Calculated properties

With optPBE-vdW, we obtain for Cu$_{\mathrm{i}}^{×}$ in SnSi$_3$ (#8) (supercell size: 40 atoms, chemical potential limit: Sn-rich) (remark: doubtful: it includes the strain energy of another functional's geometry) an energy of formation of 1.39 eV.

With RPA@r2SCAN, we obtain for Ti6TlSnC2 (Fm-3m) an E$_f$ of -0.57 eV/atom.

Calculations on a (1 0 0) slab of Pt$_2$PdNi$_6$ (#136) (slab thickness = 3.8 Å) with r2SCAN yield a magnetization M of 0.76 Bohr magnetons per atom.

Calculations on Pb$_{\mathrm{Ti}}$ in alpha-Ti$_2$O$_3$ (site fraction 1/16) with r2SCAN+SOC (remark: doubtful: the average over energy may be far from the value at the Fermi level itself, and can even change the other way) yield an electronic density of states near the Fermi level (within about 0.4 eV) of 0.467 states/eV per atom.

Calculations on Pt$_{\mathrm{Ni}}$ in Mg$_2$Ni$_3$B (#166) (site fraction 1/12) with LDA (remark: doubtful: it includes the strain energy of another functional's geometry) yield a substitution energy of -0.72 eV.

Calculations on a (0 0 1) slab of MoGe$_2$O$_6$ (#15) (slab thickness = 10.6 Å) with HSEsol yield a magnetization M of 0.11 Bohr magnetons per atom.

With r2SCAN+rVV10, we obtain for a (0 0 1) slab of CuCo$_2$As$_2$O$_8$ (#2) (slab thickness = 12.4 Å) a largest on-site spin moment of 2.637 Bohr magnetons.

With r2SCAN, we obtain for Nb$_9$SeS$_8$ (#9) (pair arrangement: intermediate) a closest separation of the Se atom pair of 4.710 angstrom.

Calculations on BaGaSnSb$_3$ (#11) with PET-OMat-S (machine-learned potential) yield a mean atomic volume of 33.9 Å^3/atom.

Calculations on Ag$_{\mathrm{Cu}}$ in Pd$_4$Cu (#139) (site fraction 1/5) with vdW-DF-C09 (remark: doubtful: it includes the strain energy of another functional's geometry) yield a substitution energy of 0.40 eV.

With HSE06, we obtain for the (10-10) surface of InGeO3 (P-31m) (9.2 Å film) a theoretical E$_g$ of 2.51 eV.

With r2SCAN+rVV10, we obtain for Ni$_{\mathrm{Pt}}$ (next to 8 Co, 2 Nb and 2 Ti) in Ti$_2$NbCo$_6$Pt$_3$ (#6) (site fraction 1/6) an electronic density of states near the Fermi level (within about 0.4 eV) of 0.497 states/eV per atom, an electron spin polarization in an energy window around E$_F$ of -77.87 %, a total magnetization of the cell of 9.13 Bohr magnetons and a largest on-site spin moment of 1.416 Bohr magnetons.

With WC, we obtain for a (0 0 1) slab of MoCo$_2$ (#63) (slab thickness = 6.1 Å) an electronic density of states near the Fermi level (within about 0.2 eV) of 1.323 states/eV per atom, an electron spin polarization in an energy window around E$_F$ of -17.16 % and a largest on-site spin moment of 0.903 Bohr magnetons.

With r2SCAN+SOC, we obtain for the (110) surface of VRh2Ga (P4/mmm) (7.9 Å film) an electronic density of states near the Fermi level (within about 0.2 eV) of 0.784 states/eV per atom.

Calculations on K$_{\mathrm{i}}^{×}$ in CsKSiH$_6$ (#216) (simulation box of 72 atoms) with r2SCAN (remark: doubtful: the moment doesn't fit the electron count, so bands are partly filled on this k-mesh) yield a total magnetization of the cell of 0.750 Bohr magnetons and a largest on-site spin moment of 0.008 Bohr magnetons.

With r2SCAN, we obtain for MoInO$_4$ (#14) an E$_f$ of -1.98 eV/atom.

With rev-vdW-DF2, we obtain for V$_{\mathrm{Al}}^{×}$ (4-fold site) in MgInAlO$_4$ (#8) (simulation box of 28 atoms) a total magnetization of the cell of 2.999 Bohr magnetons and a largest on-site spin moment of 0.590 Bohr magnetons.

Calculations on Zn$_{\mathrm{In}}$ in U$_2$Co$_2$In (#127) (doped with 16.7% zinc) with PBEsol yield an electronic density of states near the Fermi level (within about 0.4 eV) of 1.952 states/eV per atom.

Calculations on Sc$_3$Hf$_2$Ti$_3$N$_8$ (#12) with SevenNet-0 (machine-learned potential) yield a transverse elastic wave velocity in the polycrystal of 3.992 km/s and a θ$_D$ from elastic constants of 599.6 K.

Calculations on Ni$_{\mathrm{Cu}}$ in ScCu$_4$In (#216) (site fraction 1/16) with HSE06 yield an electronic density of states near the Fermi level (within about 0.4 eV) of 0.291 states/eV per atom.

Calculations on Ge$_{\mathrm{Si}}$ (site 1 of 3) in Co$_2$MoSi$_3$ (#160) (site fraction 1/12) with GW (G₀W₀@r2SCAN) yield a theoretical largest spacing between adjacent energy levels near the Fermi level of 0.509 eV and a theoretical gap between the highest occupied and lowest unoccupied levels of 0.509 eV.

With r2SCAN, we obtain for Y$_{\mathrm{Ca}}$ in K2NiF4-type Ca$_2$SiO$_4$ (site fraction 1/10) a lattice parameter a of 3.558 angstrom, a lattice constant c of 11.70 angstrom, an average bond length at the dopant site (9 nearest neighbors) of 2.457 angstrom and a volume change per atom of 0.036 %.

With r2SCAN+D3(BJ), we obtain for an ultrathin sheet of NbTe$_3$ (#63) (1 layer thick) a ⟨d$_{NN}$⟩ of 2.838 angstrom, an out-of-plane distance between the outermost atoms of 4.464 angstrom, a lattice parameter a of 3.661 angstrom and a b lattice parameter of 8.626 angstrom.

With PBEsol, we obtain for a (0 1 0) slab of NaBi$_2$NbO$_6$ (#14) (slab thickness = 6.0 Å) an ionization potential (IP) of 5.96 eV.